First-principles data

Q: What does RPBE//rev-vdW-DF2 give for NH2* on Rh(111) at an acac precoverage of 1.9 nm⁻² (1.57 nm² cell, acac: acetylacetonate) (remark: the same calculation in rev-vdW-DF2 missed its lab check on clean surfaces)?
A: The formation energy (against NH3(g) and H2(g)) is 0.14 eV.

Task: estimate the GGA-PBEsol result for P42/nmc Hf0.75Zr0.25O2 containing 3.12% uncompensated V_O per O site (stress-free, one quasi-random Hf24Zr8O62 cell) (remark: the same calculation in r2SCAN+rVV10 missed its lab check; functionals disagree widely).
Answer: mean static permittivity (at fixed strain) 74.9, lowest principal static permittivity (at fixed strain) 18.9, middle principal static permittivity (at fixed strain) 101.6 and highest principal static permittivity (at fixed strain) 104.2

Q: What does r²SCAN give for substitutional Ir on the Zn site in wurtzite ZnO in P6_3mc (remark: the spin is unsure)?
A: The unpaired electrons (charge +3) is 0.0, the unpaired electrons (charge +2) is 1, the unpaired electrons (charge +1) is 2, the unpaired electrons (charge 0) is 3, the local moment on the Ir atom (charge +2, in its PAW sphere) is 0.61 μB and the local moment on the Ir atom (charge +1, in its PAW sphere) is 1.32 μB.

Q: What does ωB97M-V//ωB97X-D3(BJ) give for the gas-phase dissociation FeCp(SiH3)(CO) → FeCp(SiH3) + CO (remark: not checked against measurements)?
A: The bond dissociation energy at 0 K is 0.83 eV.

Task: estimate the HISS result for hydrogen interstitial near the heterointerface of an amorphous HfO2 film on amorphous InGa3Zn2O8 (3.3 Å into the amorphous InGa3Zn2O8 from interface 2, bonded to 1 O at charge +1, bonded to 1 O at charge -1, Fermi level at the VBM of amorphous InGa3Zn2O8, against H2 molecules) (remark: one site in one model; includes a wider rearrangement of the stack; the H stays a proton, with its electrons on the stack's own atoms; a charge may be bound only by the small cell; not checked against measurements).
Answer: formation energy (charge 0) 1.00 eV

Task: estimate the r2SCAN on r2SCAN+rVV10 geometries result for the adsorbed product of the step O-H* + Ti(OiPr)4 → O-Ti(OiPr)3* + iPrOH on hydroxylated anatase TiO2(001), with 4.7 terminal OH per nm² (coverage 0.78 per nm²) (remark: the real surface's full reconstruction is left out; the product may have lower forms).
Answer: shift of the vacuum level by the adsorbate (relative to the adsorbate-free surface) -0.51 eV

Task: estimate the HSE06 + transition-state theory with r2SCAN prefactors result for interstitial hydrogen in amorphous gallium zinc oxide (Ga:Zn = 1:5) (mean over sites) (remark: a learned potential made the glass; not checked against measurements; a larger cell would probably lower r2SCAN's barrier at most sites).
Answer: log10 of the lowest-barrier hop's rate per second (charge -1, from H on metal to a hydroxyl, at 100 °C) 0.1, log10 of the lowest-barrier hop's rate per second (charge -1, from H on metal to a hydroxyl, at 250 °C) 3.8 and log10 of the lowest-barrier hop's rate per second (charge -1, from H on metal to a hydroxyl, at 400 °C) 5.9

Task: estimate the collision-limit rate theory on PBE0-D3(BJ)//ωB97X-D3(BJ) result for the gas-phase ligand exchange AlH(CH3)2 + AlH(CH3)2 → AlH2(CH3) + Al(CH3)3 (remark: not checked against measurements; no saddle was found, and the real rate may be far lower; the pair may be trapped as a complex).
Answer: log10 of an upper bound on the rate constant in cm³ molecule⁻¹ s⁻¹ (100 °C, high-pressure limit) -10.2, log10 of an upper bound on the rate constant in cm³ molecule⁻¹ s⁻¹ (200 °C, high-pressure limit) -10.1, log10 of an upper bound on the rate constant in cm³ molecule⁻¹ s⁻¹ (300 °C, high-pressure limit) -10.1 and log10 of an upper bound on the rate constant in cm³ molecule⁻¹ s⁻¹ (400 °C, high-pressure limit) -10.1